First-principles data

DFT-HSE06 predicts that the V(As)⁰ defect (next to 3 Cu) in hexagonal Sr2AgCuAs2 [P-6m2] (periodic cell with 24 atoms) has a calculated energy gap between occupied and unoccupied states of 0.000 eV.
PBEsol+D3(BJ) gives the Hg(Ga) defect (site 1 of 3) in monoclinic InGa3As4 [Pm] (1/12 substitution) a calculated energy gap between occupied and unoccupied states of 0.000 eV.